{"formula": "Ga2Al5P2As5", "sg": "Cm", "xc": "DFT (PBE)", "unit cell dimension a [angstrom]": 6.946, "lattice parameter b [angstrom]": 4.010, "unit-cell parameter c [angstrom]": 23.03}
{"formula": "Ga8ZnPt", "sg": "No. 21", "xc": "DFT (PBE)", "unit cell dimension a [angstrom]": 5.711, "lattice parameter b [angstrom]": 11.54, "unit-cell parameter c [angstrom]": 5.675, "D_calc [g cm⁻³]": 7.265, "mean nearest-neighbor separation [angstrom]": 2.616, "shortest interatomic contact [angstrom]": 2.613}
{"formula": "CuOsO3", "sg": "R-3c", "xc": "DFT (PBE)", "unit cell dimension a [angstrom]": 5.165, "unit-cell parameter c [angstrom]": 13.70}
{"formula": "InAl2P2As", "sg": "P3m1", "case": "Se substituting for P (next to 3 Al and 1 In), 12.5% Se", "xc": "DFT (PBEsol)", "unit cell dimension a [angstrom]": 4.039, "unit-cell parameter c [angstrom]": 9.824, "⟨dNN⟩ (dopant site, 4-fold coordination) [angstrom]": 2.624, "ΔV/V (per-atom volumes) [%]": 1.231}
{"formula": "ordered In0.5Al0.5As0.5Sb0.5", "sg": "No. 160", "xc": "DFT (PBEsol)", "unit cell dimension a [angstrom]": 4.306, "unit-cell parameter c [angstrom]": 21.33, "D_calc [g cm⁻³]": 4.923, "mean nearest-neighbor separation [angstrom]": 2.611, "shortest interatomic contact [angstrom]": 2.575}
{"formula": "tetragonal NbKO3", "experiment": "a = 4.002, c = 4.064 Å (tetragonal perovskite)", "xc": "r2SCAN meta-GGA", "unit cell dimension a [angstrom]": 3.976, "unit-cell parameter c [angstrom]": 4.105}
{"formula": "B2 ZrRu", "sg": "Pm-3m", "case": "Mn substituting for Zr, 1 in 16", "xc": "DFT (PBE)", "unit cell dimension a [angstrom]": 3.258, "⟨dNN⟩ (dopant site, 8-fold coordination) [angstrom]": 2.840, "ΔV/V (per-atom volumes) [%]": -1.092}
{"formula": "ordered Cd0.25Mg0.75O", "sg": "No. 6", "xc": "DFT (PBEsol)", "unit cell dimension a [angstrom]": 5.293, "lattice parameter b [angstrom]": 3.333, "unit-cell parameter c [angstrom]": 5.852}
{"formula": "Zn2NiMnTe4", "sg": "No. 25", "case": "+2% biaxial strain in the (001) plane, {001} in the parent tetragonal cell", "xc": "DFT (PBE)", "remark": "doubtful", "unit cell dimension a [angstrom]": 4.404, "lattice parameter b [angstrom]": 8.758, "unit-cell parameter c [angstrom]": 5.951}
{"formula": "PtIrGeSi", "sg": "Pmn21", "xc": "DFT (PBEsol)", "unit cell dimension a [angstrom]": 3.599, "lattice parameter b [angstrom]": 5.501, "unit-cell parameter c [angstrom]": 6.095, "D_calc [g cm⁻³]": 13.43, "mean nearest-neighbor separation [angstrom]": 2.437, "shortest interatomic contact [angstrom]": 2.422}
{"formula": "SnSi5Ge6", "sg": "C2", "xc": "r2SCAN meta-GGA", "unit cell dimension a [angstrom]": 12.60, "lattice parameter b [angstrom]": 5.637, "unit-cell parameter c [angstrom]": 7.965}
{"formula": "FeNi3", "sg": "No. 139", "xc": "DFT (PBEsol)", "unit cell dimension a [angstrom]": 3.485, "unit-cell parameter c [angstrom]": 6.973}
{"formula": "PtTe2", "sg": "P-3m1", "case": "Br substituting for Te, 1 in 18", "xc": "r2SCAN meta-GGA", "unit cell dimension a [angstrom]": 4.035, "unit-cell parameter c [angstrom]": 5.559, "⟨dNN⟩ (dopant site, 3-fold coordination) [angstrom]": 2.864, "ΔV/V (per-atom volumes) [%]": 0.306}
{"formula": "L10 AgAu", "xc": "DFT (PBE)", "unit cell dimension a [angstrom]": 2.945, "unit-cell parameter c [angstrom]": 4.110, "D_calc [g cm⁻³]": 14.20, "mean nearest-neighbor separation [angstrom]": 2.926, "shortest interatomic contact [angstrom]": 2.926}
{"formula": "ZnMg2O3", "sg": "No. 71", "case": "Ga atom occupying a Zn lattice site (GaZn), substituted fraction x = 1/5", "xc": "DFT (PBE)", "unit cell dimension a [angstrom]": 3.048, "lattice parameter b [angstrom]": 4.294, "unit-cell parameter c [angstrom]": 9.132, "⟨dNN⟩ (dopant site, 6-fold coordination) [angstrom]": 2.136, "ΔV/V (per-atom volumes) [%]": 1.751}
{"formula": "ordered WS0.5Se1.5", "sg": "No. 156", "case": "Bi atom occupying a W lattice site (BiW) (next to 3 S and 3 Se), substituted fraction x = 1/8", "xc": "r2SCAN+D3(BJ)", "unit cell dimension a [angstrom]": 3.373, "unit-cell parameter c [angstrom]": 12.75, "⟨dNN⟩ (dopant site, 6-fold coordination) [angstrom]": 2.693, "ΔV/V (per-atom volumes) [%]": 5.463}
{"formula": "W3NbSe8", "sg": "No. 25", "case": "P atom occupying a Se lattice site (PSe) (site 1 of 4), 6.25% P doping", "xc": "r2SCAN+rVV10", "unit cell dimension a [angstrom]": 3.350, "lattice parameter b [angstrom]": 12.89, "unit-cell parameter c [angstrom]": 5.801, "⟨dNN⟩ (dopant site, 3-fold coordination) [angstrom]": 2.408, "ΔV/V (per-atom volumes) [%]": -0.906}
{"formula": "6H-SiC", "case": "P atom occupying a Si lattice site (PSi) (site 2 of 3), substituted fraction x = 1/24", "xc": "DFT (PBE)", "unit cell dimension a [angstrom]": 3.092, "unit-cell parameter c [angstrom]": 15.14, "⟨dNN⟩ (dopant site, 4-fold coordination) [angstrom]": 1.840, "ΔV/V (per-atom volumes) [%]": -0.459}
{"formula": "TaSnS2Se2", "sg": "P3m1", "case": "Cl substituting for Se (next to 3 Ta), 12.5% Cl", "xc": "PBE+D3(BJ)", "unit cell dimension a [angstrom]": 3.592, "unit-cell parameter c [angstrom]": 11.89, "⟨dNN⟩ (dopant site, 3-fold coordination) [angstrom]": 2.724, "ΔV/V (per-atom volumes) [%]": 1.196}
{"formula": "ordered Sn0.8Ge0.2Se0.2Te0.8", "sg": "No. 8", "case": "Sb atom occupying a Sn lattice site (SbSn) (site 4 of 4), substituted fraction x = 1/12", "xc": "DFT (PBEsol)", "unit cell dimension a [angstrom]": 7.489, "lattice parameter b [angstrom]": 4.277, "unit-cell parameter c [angstrom]": 18.23, "⟨dNN⟩ (dopant site, 6-fold coordination) [angstrom]": 3.105, "ΔV/V (per-atom volumes) [%]": -0.410}
{"formula": "SnIn3Cu2Au2", "sg": "No. 156", "case": "Ni atom occupying an Au lattice site (NiAu) (next to 2 Cu, 3 In and 3 Sn), 12.5% Ni doping", "xc": "DFT (PBEsol)", "unit cell dimension a [angstrom]": 4.173, "unit-cell parameter c [angstrom]": 10.46, "⟨dNN⟩ (dopant site, 8-fold coordination) [angstrom]": 2.627, "ΔV/V (per-atom volumes) [%]": -1.465}
{"formula": "NbSe2", "sg": "No. 194", "experiment": "a = 3.44, c = 25.24 Å (4H, phase reported at Nb excess x 0.05-0.17); NbSe2 (2H, P63/mmc): density = 6.3 g/cm³", "xc": "PBE+D3(BJ)", "unit cell dimension a [angstrom]": 3.418, "unit-cell parameter c [angstrom]": 24.23, "D_calc [g cm⁻³]": 6.794, "mean nearest-neighbor separation [angstrom]": 2.591, "average interlayer distance d [angstrom]": 6.058}
{"formula": "GaP", "sg": "No. 119", "case": "Si atom occupying a Ga lattice site (SiGa), +1.2% (001) epitaxial strain, dopant fraction 1/16", "xc": "DFT (PBE)", "unit cell dimension a [angstrom]": 3.938, "unit-cell parameter c [angstrom]": 5.431, "⟨dNN⟩ (dopant site, 4-fold coordination) [angstrom]": 2.311, "ΔV/V (per-atom volumes) [%]": -0.375}
{"formula": "SnSi6C7", "sg": "R3m", "case": "Ga substituting for Si (site 4 of 6), 16.7% Ga", "xc": "DFT (PBEsol)", "unit cell dimension a [angstrom]": 3.156, "unit-cell parameter c [angstrom]": 55.37, "⟨dNN⟩ (dopant site, 4-fold coordination) [angstrom]": 2.014, "ΔV/V (per-atom volumes) [%]": 2.436}
{"formula": "MnBi2Se2Te2", "sg": "R-3m", "xc": "PBE+D3(BJ)", "unit cell dimension a [angstrom]": 4.147, "unit-cell parameter c [angstrom]": 39.36}
{"formula": "Hf3ZrO8", "sg": "I-42m", "case": "Si substituting for Hf (site 1 of 2), 1 in 6", "xc": "DFT (PBEsol)", "unit cell dimension a [angstrom]": 4.998, "unit-cell parameter c [angstrom]": 10.35, "⟨dNN⟩ (dopant site, 4-fold coordination) [angstrom]": 1.690, "ΔV/V (per-atom volumes) [%]": -0.930}
{"formula": "ordered AlAs0.5P0.5", "sg": "No. 156", "xc": "DFT-LDA", "unit cell dimension a [angstrom]": 3.911, "unit-cell parameter c [angstrom]": 12.86, "D_calc [g cm⁻³]": 3.118, "mean nearest-neighbor separation [angstrom]": 2.387, "shortest interatomic contact [angstrom]": 2.365}
{"formula": "ordered PbZr0.5Ti0.5O3", "sg": "No. 160", "xc": "DFT (PBEsol)", "unit cell dimension a [angstrom]": 5.707, "unit-cell parameter c [angstrom]": 14.17, "D_calc [g cm⁻³]": 8.097, "mean nearest-neighbor separation [angstrom]": 2.057, "mean Pb–neighbor distance (3 nearest neighbors) [angstrom]": 2.474}
{"formula": "SnSb2S2Te2", "case": "two-dimensional crystal, with -0.5% equibiaxial strain applied in the sheet plane", "xc": "DFT (PBEsol)", "unit cell dimension a [angstrom]": 4.096, "geometric thickness (center to center of the outermost atoms) [angstrom]": 10.14}
{"formula": "SiO2", "sg": "No. 1", "case": "Al atom occupying a Si lattice site (AlSi) (site 2 of 4), substituted fraction x = 1/8", "xc": "DFT (PBEsol)", "unit cell dimension a [angstrom]": 4.964, "lattice parameter b [angstrom]": 7.122, "unit-cell parameter c [angstrom]": 7.259, "⟨dNN⟩ (dopant site, 4-fold coordination) [angstrom]": 1.737, "ΔV/V (per-atom volumes) [%]": 2.431}
{"formula": "Cu4SrAs2", "sg": "No. 166", "case": "S atom occupying an As lattice site (SAs), 12.5% S doping", "xc": "r2SCAN meta-GGA", "unit cell dimension a [angstrom]": 4.138, "unit-cell parameter c [angstrom]": 23.70, "⟨dNN⟩ (dopant site, 4-fold coordination) [angstrom]": 2.419, "ΔV/V (per-atom volumes) [%]": -0.618}
{"formula": "B2NAs", "sg": "No. 115", "case": "S atom occupying an As lattice site (SAs), 25% S doping", "xc": "DFT (PBE)", "unit cell dimension a [angstrom]": 2.976, "unit-cell parameter c [angstrom]": 4.266, "⟨dNN⟩ (dopant site, 4-fold coordination) [angstrom]": 1.974, "ΔV/V (per-atom volumes) [%]": -2.349}